| Crystal | Space group | Functional | Result |
|---|---|---|---|
| Mn2PdI6 | P-31m | r2SCAN+U+rVV10 shifted to the HSE06 gap | refractive index extrapolated to infinite wavelength 2.50; optical dielectric constant 6.26; n(589 nm) 2.74; long-wavelength refractive-index anisotropy 0.065; birefringence Δn at 589 nm 0.987; direct-transition absorption onset at α = 1 × 10⁴ cm⁻¹ 1.64 eV |
| Er-Tl compound ErTl | #221 | DFT (r2SCAN) | shear elastic modulus 19.2 GPa; Young's modulus 52.3 GPa; Poisson's ratio (μ) 0.36; mass density 11.8 g cm⁻³; bulk modulus (K) 62.9 GPa; A^U 3.1 |
| AgSn2GeAs4 | #121 | r2SCAN+rVV10 | size of the Ge NMR quadrupolar coupling CQ 4.72 MHz; highest NQR transition frequency for Ge 0.787 MHz; electric field gradient Vzz at As -14.3 ×10²¹ V/m²; ηQ(As) 0.15; size of the As NMR quadrupolar coupling CQ 107 MHz; highest NQR transition frequency for As 53.9 MHz |
| Mg-Pd-Bi compound MgPd12Bi3 | #123 | DFT (r2SCAN) | imaginary part of the dielectric constant due to interband transitions at 3 eV 12; imaginary part of the dielectric constant due to interband transitions at 5 eV 6.5 |
| sodium lead vanadium fluoride NaPbVF6 | #163 | r2SCAN+U | average QTAIM charge of Na 0.90 e; average QTAIM charge of Pb 1.66 e; average QTAIM charge of V 2.12 e; average QTAIM charge of F -0.78 e |
| Mn-Ni-Rh compound MnNi6Rh2 | #12 | DFT (r2SCAN) | V/N 12 Å³ per atom |
| radium cerium rhenium oxide Ra2CeReO6 | #225 | r2SCAN+U | E_form -2.9 eV/atom |
| potassium cadmium zinc bromide KCdZnBr5 | #15 | r2SCAN+rVV10 | energy spacing of the two uppermost valence bands 0.01 eV |